crystal, case, theory, remark, "mean formation energy per adsorbate (14.8 per nm², against NH3(g) and H2(g)) [eV]"
an adlayer of NH on Co/Si-terminated CoSi2(110), 1.21 nm² cell, optB88-vdW//rev-vdW-DF2, "not checked against measurements; the surface itself rearranges; a structure isn't fully relaxed; may be far too high, as forms that rebuild the surface were set aside", -0.21